Calculated properties

formula  system  method  remark  log10 of the rate of crossing the barrier in s⁻¹ (from the gas at 1 Torr, per free site, 100 °C)  log10 of the rate of crossing the barrier in s⁻¹ (from the gas at 1 Torr, per free site, 200 °C)  log10 of the rate of crossing the barrier in s⁻¹ (from the gas at 1 Torr, per free site, 300 °C)  log10 of the rate of crossing the barrier in s⁻¹ (from the gas at 1 Torr, per free site, 400 °C)
alpha-cristobalite SiO2 (101) surface, single silanol coverage 4.9 /nm²  reaction O-WF5* + H2 → O-WHF4* + HF (co-reactant's ligand exchange; following O-H* + WF6 → O-WF5* + HF; the grafted W is bonded to one O of the surface), 1.63 nm² simulation cell  transition-state theory on HSE06-D3(BJ)//r²SCAN+rVV10  r2SCAN+rVV10 missed its lab check on barriers  -19.5  -14.6  -11.5  -9.3